Computed values

compound, case, functional, average bond length between Te in the second atomic layer and its host neighbors [angstrom], mean bond length ⟨d(Te–host)⟩ for Te at a site in the 6th atomic layer [angstrom]
clean Si(001) 2×1, "neutral Te atom on Si's site, cell cross-section 2.36 nm² parallel to the surface", r2SCAN+rVV10, 2.65, 2.62